Calculated properties

Si dangling bond with three Si back-bonds in the near-interface region of Si(001) covered by SiO2, 0.8 Å from interface 2 on the Si side | hybrid DFT (HSE06) (remark: one site in one model; one charge is only metastable; this method failed its lab check) | vertical charge transition level above the Si VBM (charge +1 → 0): 0.21 eV | Franck-Condon shift in the final state of the +1 → 0 charge transition: 0.32 eV | offset ΔQ of the potential energy minima in the configuration coordinate diagram, +1/0: 2.6 amu^½ Å